Computed values

[DFT (r2SCAN)] AuGeSiP3 (space group Cm): rms displacement u_rms of Au along [100] at T = 298 K = 0.106 Å, rms displacement of Au along the b axis at 298 K = 0.133 Å, u_rms,∥c(Au, 298 K) = 0.107 Å, rms displacement u_rms of Ge along [100] at T = 298 K = 0.082 Å, rms displacement of Ge along the b axis at 298 K = 0.086 Å, u_rms,∥c(Ge, 298 K) = 0.084 Å
[r2SCAN+rVV10] AgZnGaTe3 (space group Cm, monoclinic): rms displacement u_rms of Ga along [100] at T = 298 K = 0.116 Å, rms displacement of Ga along the b axis at 298 K = 0.123 Å, u_rms,∥c(Ga, 298 K) = 0.124 Å, rms displacement u_rms of Te along [100] at T = 298 K = 0.116 Å, rms displacement of Te along the b axis at 298 K = 0.126 Å, u_rms,∥c(Te, 298 K) = 0.119 Å
[DFT (r2SCAN)] Cr3Sn2Se8 (space group C2/m, monoclinic): rms displacement u_rms of Se along [100] at T = 298 K = 0.096 Å, rms displacement of Se along the b axis at 298 K = 0.093 Å, u_rms,∥c(Se, 298 K) = 0.098 Å
[r2SCAN+rVV10] Cu2CrTe4 (space group I-42m, tetragonal): u_rms,∥c(Cu, 298 K) = 0.146 Å, square root of the mean-square displacement (MSD) of Cu along an axis normal to c at 298 K = 0.126 Å, u_rms,∥c(Cr, 298 K) = 0.125 Å, square root of the mean-square displacement (MSD) of Cr along an axis normal to c at 298 K = 0.106 Å, u_rms,∥c(Te, 298 K) = 0.136 Å, square root of the mean-square displacement (MSD) of Te along an axis normal to c at 298 K = 0.134 Å
[DFT (r2SCAN)] ZnMnSe2 (space group P3m1, trigonal): u_rms,∥c(Zn, 298 K) = 0.123 Å, square root of the mean-square displacement (MSD) of Zn along an axis normal to c at 298 K = 0.118 Å, u_rms,∥c(Mn, 298 K) = 0.117 Å, square root of the mean-square displacement (MSD) of Mn along an axis normal to c at 298 K = 0.128 Å, u_rms,∥c(Se, 298 K) = 0.106 Å, square root of the mean-square displacement (MSD) of Se along an axis normal to c at 298 K = 0.110 Å
[r2SCAN+rVV10] BaAu2SnSe3S (space group P1, triclinic): rms displacement u_rms of Sn along [100] at T = 298 K = 0.126 Å, rms displacement of Sn along the b axis at 298 K = 0.124 Å, u_rms,∥c(Sn, 298 K) = 0.126 Å, rms displacement u_rms of Se along [100] at T = 298 K = 0.136 Å, rms displacement of Se along the b axis at 298 K = 0.138 Å, u_rms,∥c(Se, 298 K) = 0.129 Å
[DFT (r2SCAN)] K2PbP4O12 (space group I-4, tetragonal): u_rms,∥c(K, 298 K) = 0.137 Å, square root of the mean-square displacement (MSD) of K along an axis normal to c at 298 K = 0.165 Å, u_rms,∥c(Pb, 298 K) = 0.113 Å, square root of the mean-square displacement (MSD) of Pb along an axis normal to c at 298 K = 0.101 Å, u_rms,∥c(P, 298 K) = 0.098 Å, square root of the mean-square displacement (MSD) of P along an axis normal to c at 298 K = 0.096 Å
[DFT (r2SCAN)] CuMgO2 (space group I4_1/amd, tetragonal): u_rms,∥c(Cu, 298 K) = 0.093 Å, square root of the mean-square displacement (MSD) of Cu along an axis normal to c at 298 K = 0.060 Å, u_rms,∥c(Mg, 298 K) = 0.085 Å, square root of the mean-square displacement (MSD) of Mg along an axis normal to c at 298 K = 0.060 Å, u_rms,∥c(O, 298 K) = 0.091 Å
[r2SCAN+rVV10] Mg2Cd2Te3Se (space group C2): rms displacement u_rms of Te along [100] at T = 298 K = 0.131 Å, rms displacement of Te along the b axis at 298 K = 0.131 Å, u_rms,∥c(Te, 298 K) = 0.131 Å, rms displacement u_rms of Se along [100] at T = 298 K = 0.123 Å, rms displacement of Se along the b axis at 298 K = 0.128 Å, u_rms,∥c(Se, 298 K) = 0.129 Å
[r2SCAN+rVV10] MgGaAlTeSe3 (space group P1, triclinic): rms displacement u_rms of Mg along [100] at T = 298 K = 0.121 Å, rms displacement of Mg along the b axis at 298 K = 0.116 Å, u_rms,∥c(Mg, 298 K) = 0.126 Å, rms displacement u_rms of Ga along [100] at T = 298 K = 0.107 Å, rms displacement of Ga along the b axis at 298 K = 0.107 Å, u_rms,∥c(Ga, 298 K) = 0.106 Å
[r2SCAN+rVV10] α-GeTe (space group R3m, rhombohedral): u_rms,∥c(Ge, 298 K) = 0.112 Å, square root of the mean-square displacement (MSD) of Ge along an axis normal to c at 298 K = 0.118 Å, u_rms,∥c(Te, 298 K) = 0.108 Å, square root of the mean-square displacement (MSD) of Te along an axis normal to c at 298 K = 0.101 Å
[DFT (r2SCAN)] HgZn2O3 (space group Fdd2, orthorhombic): rms displacement u_rms of O along [100] at T = 298 K = 0.109 Å, rms displacement of O along the b axis at 298 K = 0.105 Å, u_rms,∥c(O, 298 K) = 0.108 Å
[DFT (r2SCAN)] CdSiAsP (space group I212121): rms displacement u_rms of Cd along [100] at T = 298 K = 0.112 Å, rms displacement of Cd along the b axis at 298 K = 0.110 Å, u_rms,∥c(Cd, 298 K) = 0.121 Å, rms displacement u_rms of Si along [100] at T = 298 K = 0.085 Å, rms displacement of Si along the b axis at 298 K = 0.085 Å, u_rms,∥c(Si, 298 K) = 0.083 Å
[DFT (r2SCAN)] Zn4MnSe5 (space group Cm, monoclinic): rms displacement u_rms of Se along [100] at T = 298 K = 0.101 Å, rms displacement of Se along the b axis at 298 K = 0.103 Å, u_rms,∥c(Se, 298 K) = 0.102 Å
[r2SCAN+rVV10] Cu2HgSiTe2Se2 (space group Fmm2): rms displacement u_rms of Se along [100] at T = 298 K = 0.109 Å, rms displacement of Se along the b axis at 298 K = 0.108 Å, u_rms,∥c(Se, 298 K) = 0.117 Å
[r2SCAN+U] FeNbF6 (space group P-1, triclinic): rms displacement u_rms of Fe along [100] at T = 298 K = 0.114 Å, rms displacement of Fe along the b axis at 298 K = 0.112 Å, u_rms,∥c(Fe, 298 K) = 0.105 Å, rms displacement u_rms of Nb along [100] at T = 298 K = 0.106 Å, rms displacement of Nb along the b axis at 298 K = 0.104 Å, u_rms,∥c(Nb, 298 K) = 0.094 Å